monoclinic zirconia, Sc–F defect pair (ScZr–FO), charge +1, spin 1/2, on the O site with 3 Zr at a mean 2.09 Å, about C1 symmetry, nucleus: F with 2 Zr at 2.18 to 2.29 Å and 1 Sc at 2.19 Å, part of the defect, 2.79 Å from the atom with the most spin by PBEsol on HSE06 geometries (remark: in a test radical the isotropic part was over 25% off the all-electron value) -> isotropic ¹⁹F hyperfine coupling a 4.09 MHz, axial ¹⁹F hyperfine coupling b (A∥ = a + 2b) 13.6 MHz
reaction SiH4* → SiH3* + H* on Si-terminated IrSi(011) (axes b < a < c) precovered with 2.5 CH2CHCH2 per nm², surface cell area 1.57 nm² by harmonic transition-state theory on r2SCAN+rVV10//rev-vdW-DF2 (remark: the same calculation in rev-vdW-DF2 missed its lab check on clean surfaces' barriers) -> log10 of the forward rate constant in s⁻¹ (200 °C) 11.1, log10 of the forward rate constant in s⁻¹ (300 °C) 11.0, log10 of the forward rate constant in s⁻¹ (400 °C) 11.0, log10 of the backward rate constant in s⁻¹ (300 °C, per site at unit coverages) -7.4
near-interface Ga-O bond (regular, non-defective) in the Al₂SiO₅/GaN(0001) stack, 0.1 Å into the amorphous Al2SiO5 from interface 1, the Ga face, (0001), of GaN against Al2SiO5, total charge 0, reaction: Ga-O + H2 → Ga-H + H-O by r²SCAN (remark: one path at one site in one model; the products have a lower arrangement; not checked against measurements) -> reverse barrier 0.24 eV, reaction energy (final less initial state) 0.97 eV
wurtzite aluminum nitride, substitutional Ta impurity at the Al site (TaAl), charge -1, spin 3/2, about Cs symmetry, nucleus: Al with 4 N at 1.85 to 1.92 Å, 2.93 Å from the atom with the most spin, mean of 2 alike by HSE06 (remark: sensitive to the k-mesh; the isotropic part lacks core polarization) -> isotropic ²⁷Al hyperfine coupling a 7.39 MHz, axial ²⁷Al hyperfine coupling b (A∥ = a + 2b) -0.35 MHz